DFT results

With r²SCAN+U shifted to the HSE06 gap, we obtain for CaWF$_5$ in C2/c an onset of direct absorption at 1 per μm of 4.68 eV, a theoretical onset above band gap of 1.42 eV, an onset of direct absorption at 10 per μm of 6.58 eV, a direct absorption at 589 nm of 0.00 per μm and an efficiency of an ideal solar cell 0.5 μm thick by direct absorption of 0.0 %.
With r²SCAN shifted to the HSE06 gap, we obtain for Na$_2$HgS$_2$ in Pbca an onset of direct absorption at 1 per μm of 3.64 eV, a theoretical onset above band gap of 0.35 eV, an onset of direct absorption at 10 per μm of 4.04 eV, a direct absorption at 589 nm of 0.00 per μm and an efficiency of an ideal solar cell 0.5 μm thick by direct absorption of 1.0 %.
With r²SCAN+rVV10 shifted to the HSE06 gap, we obtain for C10H18AuClCuN4O4 in C2221 an onset of direct absorption at 1 per μm of 3.96 eV, a theoretical onset above band gap of 0.00 eV, an onset of direct absorption at 10 per μm of 5.54 eV, a direct absorption at 589 nm of 0.00 per μm and an efficiency of an ideal solar cell 0.5 μm thick by direct absorption of 0.0 %.
Calculations on Na2UF6 in P-3 with r²SCAN+U shifted to the HSE06 gap yield an onset of direct absorption at 1 per μm of 4.48 eV, a theoretical onset above band gap of 0.77 eV, an onset of direct absorption at 10 per μm of 6.93 eV, a direct absorption at 589 nm of 0.00 per μm and an efficiency of an ideal solar cell 0.5 μm thick by direct absorption of 0.0 %.
Calculations on Ga$_3$SiCN$_3$ in Pm with r²SCAN shifted to the HSE06 gap yield an onset of direct absorption at 1 per μm of 4.00 eV, a theoretical onset above band gap of 0.16 eV, an onset of direct absorption at 10 per μm of 5.11 eV, a direct absorption at 589 nm of 0.00 per μm and an efficiency of an ideal solar cell 0.5 μm thick by direct absorption of 0.1 %.
With r²SCAN shifted to the HSE06 gap, we obtain for K$_2$ZnSnF$_6$ in R$\bar{3}$ an onset of direct absorption at 1 per μm of 4.91 eV, a theoretical onset above band gap of 0.54 eV, an onset of direct absorption at 10 per μm of 4.91 eV, a direct absorption at 589 nm of 0.00 per μm and an efficiency of an ideal solar cell 0.5 μm thick by direct absorption of 0.0 %.
Calculations on Cs$_2$Zn(SO$_4$)$_2$·6H$_2$O in P2$_1$/c with r²SCAN shifted to the HSE06 gap yield an onset of direct absorption at 1 per μm of 7.97 eV, a theoretical onset above band gap of 1.20 eV, an onset of direct absorption at 10 per μm of 8.82 eV, a direct absorption at 589 nm of 0.00 per μm and an efficiency of an ideal solar cell 0.5 μm thick by direct absorption of 0.0 %.
Calculations on K$_3$ThCl$_7$ in Cm with r²SCAN+rVV10 shifted to the HSE06 gap yield an onset of direct absorption at 1 per μm of 6.11 eV, a theoretical onset above band gap of 0.11 eV, an onset of direct absorption at 10 per μm of 6.32 eV, a direct absorption at 589 nm of 0.00 per μm and an efficiency of an ideal solar cell 0.5 μm thick by direct absorption of 0.0 %.
Calculations on Na$_2$PbHgBr$_6$ in R3 with r²SCAN+rVV10 shifted to the HSE06 gap yield an onset of direct absorption at 1 per μm of 3.11 eV, a theoretical onset above band gap of 0.40 eV, an onset of direct absorption at 10 per μm of 3.11 eV, a direct absorption at 589 nm of 0.00 per μm and an efficiency of an ideal solar cell 0.5 μm thick by direct absorption of 2.8 %.
With r²SCAN+rVV10 shifted to the HSE06 gap, we obtain for C$_6$H$_{14}$N$_2$O$_{10}$ in P$\bar{1}$ an onset of direct absorption at 1 per μm of 4.38 eV, a theoretical onset above band gap of 0.11 eV, an onset of direct absorption at 10 per μm of 5.86 eV, a direct absorption at 589 nm of 0.00 per μm and an efficiency of an ideal solar cell 0.5 μm thick by direct absorption of 0.0 %.
With r²SCAN shifted to the HSE06 gap, we obtain for wolframite-type GaNbO$_4$ an onset of direct absorption at 1 per μm of 4.84 eV, a theoretical onset above band gap of 0.16 eV, an onset of direct absorption at 10 per μm of 5.11 eV, a direct absorption at 589 nm of 0.00 per μm and an efficiency of an ideal solar cell 0.5 μm thick by direct absorption of 0.0 %.
With r²SCAN shifted to the HSE06 gap, we obtain for LiLa$_2$AgO$_2$S$_2$ in P$\bar{4}$m2 an onset of direct absorption at 1 per μm of 3.38 eV, a theoretical onset above band gap of 0.05 eV, an onset of direct absorption at 10 per μm of 3.88 eV, a direct absorption at 589 nm of 0.00 per μm and an efficiency of an ideal solar cell 0.5 μm thick by direct absorption of 1.8 %.
With r²SCAN shifted to the HSE06 gap, we obtain for Na$_2$CaTiO$_4$ in I$\bar{4}$2m an onset of direct absorption at 1 per μm of 5.90 eV, a theoretical onset above band gap of 0.56 eV, an onset of direct absorption at 10 per μm of 6.50 eV, a direct absorption at 589 nm of 0.00 per μm and an efficiency of an ideal solar cell 0.5 μm thick by direct absorption of 0.0 %.
With r²SCAN shifted to the HSE06 gap, we obtain for NaOCN in R3m an onset of direct absorption at 1 per μm of 6.45 eV, a theoretical onset above band gap of 0.48 eV, an onset of direct absorption at 10 per μm of 8.61 eV, a direct absorption at 589 nm of 0.00 per μm and an efficiency of an ideal solar cell 0.5 μm thick by direct absorption of 0.0 %.
Calculations on Na$_2$PSe$_2$S in C2/m with r²SCAN+rVV10 shifted to the HSE06 gap yield an onset of direct absorption at 1 per μm of 3.54 eV, a theoretical onset above band gap of 0.65 eV, an onset of direct absorption at 10 per μm of 3.94 eV, a direct absorption at 589 nm of 0.00 per μm and an efficiency of an ideal solar cell 0.5 μm thick by direct absorption of 1.0 %.
Calculations on C$_{10}$H$_{15}$NO$_3$ in P2$_1$ with r²SCAN+rVV10 shifted to the HSE06 gap yield an onset of direct absorption at 1 per μm of 6.16 eV, a theoretical onset above band gap of 0.09 eV, an onset of direct absorption at 10 per μm of 6.28 eV, a direct absorption at 589 nm of 0.00 per μm and an efficiency of an ideal solar cell 0.5 μm thick by direct absorption of 0.0 %.
With r²SCAN shifted to the HSE06 gap, we obtain for SrV2SiO8 in P-3 an onset of direct absorption at 1 per μm of 4.91 eV, a theoretical onset above band gap of 0.19 eV, an onset of direct absorption at 10 per μm of 5.06 eV, a direct absorption at 589 nm of 0.00 per μm and an efficiency of an ideal solar cell 0.5 μm thick by direct absorption of 0.0 %.
With r²SCAN shifted to the HSE06 gap, we obtain for NaLuMo2O8 in I-4 an onset of direct absorption at 1 per μm of 4.63 eV, a theoretical onset above band gap of 0.12 eV, an onset of direct absorption at 10 per μm of 5.09 eV, a direct absorption at 589 nm of 0.00 per μm and an efficiency of an ideal solar cell 0.5 μm thick by direct absorption of 0.0 %.
With r²SCAN shifted to the HSE06 gap, we obtain for SrSn(PO4)2 in C2/m an onset of direct absorption at 1 per μm of 6.59 eV, a theoretical onset above band gap of 0.83 eV, an onset of direct absorption at 10 per μm of 7.07 eV, a direct absorption at 589 nm of 0.00 per μm and an efficiency of an ideal solar cell 0.5 μm thick by direct absorption of 0.0 %.
With r²SCAN+rVV10 shifted to the HSE06 gap, we obtain for C$_{15}$H$_{14}$BrN in Cc an onset of direct absorption at 1 per μm of 3.44 eV, a theoretical onset above band gap of 0.04 eV, an onset of direct absorption at 10 per μm of 3.47 eV, a direct absorption at 589 nm of 0.00 per μm and an efficiency of an ideal solar cell 0.5 μm thick by direct absorption of 1.2 %.
Calculations on ZnNiPdF6 in P-31c with r²SCAN+U shifted to the HSE06 gap yield an onset of direct absorption at 1 per μm of 4.29 eV, a theoretical onset above band gap of 0.60 eV, an onset of direct absorption at 10 per μm of 5.23 eV, a direct absorption at 589 nm of 0.00 per μm and an efficiency of an ideal solar cell 0.5 μm thick by direct absorption of 0.0 %.
With r²SCAN+rVV10 shifted to the HSE06 gap, we obtain for C$_6$H$_3$N$_5$ in P2$_1$/c an onset of direct absorption at 1 per μm of 3.89 eV, a theoretical onset above band gap of 0.06 eV, an onset of direct absorption at 10 per μm of 3.92 eV, a direct absorption at 589 nm of 0.00 per μm and an efficiency of an ideal solar cell 0.5 μm thick by direct absorption of 0.1 %.
With r²SCAN+rVV10 shifted to the HSE06 gap, we obtain for Rb6GeCl8 in R-3 an onset of direct absorption at 1 per μm of 5.11 eV, a theoretical onset above band gap of 0.07 eV, an onset of direct absorption at 10 per μm of 5.11 eV, a direct absorption at 589 nm of 0.00 per μm and an efficiency of an ideal solar cell 0.5 μm thick by direct absorption of 0.0 %.
Calculations on NH$_4$Fe(SO$_4$)$_2$·2H$_2$O in P1 with r²SCAN+U+rVV10 shifted to the HSE06 gap yield an onset of direct absorption at 1 per μm of 3.64 eV, a theoretical onset above band gap of 0.25 eV, an onset of direct absorption at 10 per μm of 3.87 eV, a direct absorption at 589 nm of 0.00 per μm and an efficiency of an ideal solar cell 0.5 μm thick by direct absorption of 0.8 %.